First-principles data

With PET-OMat-S (machine-learned potential), we obtain for La3Cu intermetallic [Pnma, #62] an energy of formation of -0.07 eV/atom.
Calculations on the (11-20) surface of Cs2AgAuTe2 (cesium silver gold telluride) [P-6m2, #187] (7.1 Å film) with DFT-HSE06 yield a theoretical band gap of 2.38 eV.
Calculations on a neutral Ge vacancy (site 5 of 7) in Ge7S3Se4 [Cm] (42-atom cell, from the pure elements) with DFT-r2SCAN (remark: doubtful: it includes the strain energy of another functional's geometry) yield a defect formation energy of -0.06 eV.
Calculations on the (100) surface of TiIr2 intermetallic [Cmmm, #65] (7.7 Å film) with r²SCAN-L (remark: doubtful: it includes the strain energy of another functional's geometry) yield a surface energy of 2.89 J/m2.
With DFT-HSE06, we obtain for lutetium scandium oxide (LuScO3) [P63/mmc, #194] a theoretical band gap of 4.80 eV.
With DFT-PBEsol, we obtain for A15 V3Pd [Pm-3n] an energy of formation of -0.16 eV/atom.
With HISS, we obtain for vanadium replacing Nb in Nb3Ru intermetallic [Pm-3n, #223] (1 in 24) a density of states within about 0.4 eV of the Fermi level of 0.493 states/eV per atom.
Calculations on a neutral Ni monovacancy in Zr2Pt3NiSi4 (zirconium platinum nickel silicide) [P-4m2, #115] (40-atom cell, from the pure elements) with DFT-HSE06 (remark: doubtful: it includes the strain energy of another functional's geometry) yield a defect formation energy of 1.77 eV.
With DFT (LDA), we obtain for Rh2Sb (rhodium antimonide) [Pnma, #62] a density of states within about 0.4 eV of the Fermi level of 0.673 states/eV per atom.
With PET-OMAD-S (machine-learned potential), we obtain for Pd replacing Ru in RuAl2 intermetallic [I4/mmm, #139] (1 in 16) a substitution energy of 0.59 eV.
With DFT-r2SCAN, we obtain for SrAl2Ge2O8 [P-3] (remark: doubtful) a hole mass (harmonic mean over directions) of 5.882 m_e.
With optB86b-vdW, we obtain for the (11-20) surface of YScAu2Ga2 intermetallic [P-3m1, #164] (8.8 Å film) (remark: doubtful: it includes the strain energy of another functional's geometry) a surface energy of 1.60 J/m2.
With AM05, we obtain for a neutral Bi interstitial in Ba4BiSe2 (barium bismuth selenide) [I41/amd, #141] (28-atom cell, from the pure elements) (remark: doubtful: it includes the strain energy of another functional's geometry) a defect formation energy of -2.23 eV.
Calculations on the MgGa2GeO6 (110) surface [C2/c, #15] (12.9 Å film) with DFT-HSE06 yield a theoretical smallest direct gap of 4.122 eV.
With CAM-B3LYP, we obtain for BaMnZnF6 [P312] a theoretical widest gap near the Fermi level of 7.809 eV, a theoretical gap between filled and empty levels of 7.809 eV and a largest spin moment on one atom of 4.626 μB.
With HSE06+D3, we obtain for a 2D sheet of HfZrS3Te [Pm, #6] (2 layers) a theoretical smallest direct gap of 0.645 eV.
With HISS+SOC, we obtain for the (11-20) surface of Ta3MoGa2C2 [P3m1] (7.7 Å film) a theoretical band gap of 0.00 eV.
Calculations on the (10-10) surface of Sn2NiF6 [P-3] (15.2 Å film) with PBEsol+DMFT yield a largest lasting moment of a d shell in the paramagnet of 1.935 μB and a largest instantaneous moment of a d shell of 1.952 μB.
Calculations on the (100) surface of Mg3ZnO4 [P4/nmm] (6.0 Å film) with rVV10 (remark: doubtful: it includes the strain energy of another functional's geometry) yield a surface energy of 2.16 J/m2.
With DFT-PBEsol, we obtain for C replacing B in Zr3InB (zirconium indium boride) [Pm-3m, #221] (25% C) a density of states within about 0.4 eV of the Fermi level of 0.562 states/eV per atom.
With MACE-MPA-0 (machine-learned potential), we obtain for the (11-20) surface of Sr2IrZn intermetallic [R3m, #160] (19.5 Å film) a surface energy of 0.61 J/m2.
Calculations on the (110) surface of Ir4CoAl5 intermetallic [P4/mmm, #123] (4.2 Å film) with DFT-PBEsol yield a mean distance to the nearest neighbour of 2.508 Å, a distance between the film's outermost nuclei of 2.280 Å and a shortest distance between two atoms of 2.425 Å.
Calculations on a neutral Rh antisite on the Si site in IrRhCuSi (iridium rhodium copper silicide) [F-43m, #216] (32-atom cell) with r²SCAN+SOC yield a density of states within about 0.4 eV of the Fermi level of 0.568 states/eV per atom.
Calculations on the (010) surface of CsRbTlBi intermetallic [Imm2, #44] (15.7 Å film) with DFT-HSE06 yield an electron affinity of 1.95 eV.